DFT results

r²SCAN predicts that BeZn4S5 in I-4m2 (+2.4% biaxial strain in the (001) plane, other dimensions held) (remark: without LO-TO splitting) has a top optical phonon of 535 cm⁻¹.